Computed values

Calculations on lutetium copper sulfide (Lu2Cu2S5) (P4_2/m) with DFT-r2SCAN yield an atomic volume of 19.4 Å³ per atom.